First-principles data

Crystal & System & Functional & Remark & ¹⁷O C_Q [MHz] \\
\hline
InGaZnO₄ quenched into the amorphous state at 3 K ps⁻¹ & O atom (bonded to 1 In and 3 Zn; 3.40 Å from the defect) at interstitial H (charge +1; as a hydroxyl; nearest metals Ga at 2.3 Å, Ga at 2.7 Å, In at 2.8 Å, Zn at 2.9 Å and In at 3.0 Å) & HSE06 on r²SCAN geometries & such values missed their lab check; a learned potential made the glass; includes a lasting rearrangement of the glass & -2.18 \\